DFT results

Li₃SbO₄ (lithium orthoantimonate) in P4̄3m, cubic
functional: PBE
ρ_calc: 2.142 g/cc
mean nearest-neighbor separation: 2.028 Å
length of lattice vector a: 5.430 Å
average distance from the O site to its 4 nearest neighbors: 2.156 Å

Co4 Fe3 Ni5 in Pmm2, orthorhombic
functional: SevenNet-l3i5 (machine-learned potential)
average volume per atom: 11.0 Å3/atom